DFT results

Q: What does PBE0-D3(BJ)//ωB97X-D3(BJ) give for the gas-phase ion-pair formation e⁻ + GeMe2F2 → GeMe2F⁺ + F⁻ + e⁻ (remark: not checked against measurements)?
A: The thermochemical reaction threshold ΔE(0 K) is 9.36 eV.

Task: estimate the r2SCAN meta-GGA result for the stack of hcp titanium (0001) topped by hcp ruthenium (0001) (lowest-energy of 3 small configurations, bottom to top, 13:16 surface-cell matching, strain up to 1.1%, close-packed rows rotated 14° between crystals, ~25% of atoms randomly swapped between the two interface planes) (remark: this method missed its lab check; the mixing is imposed, and needn't be stable).
Answer: W_ad (Ru on Ti, demixing energy included) 5.56 J m⁻²